| crystal | space group | method | result |
|---|---|---|---|
| SrLa<sub>4</sub>ON<sub>4</sub> | I4/m | HSE06 + spin-orbit coupling | intrinsic charge-carrier density (n<sub>i</sub>, 600 K) 4.8e+14 cm⁻³ |
| CrON | C2/m | DFT (r2SCAN) | electron effective mass m* 3.00 m₀ |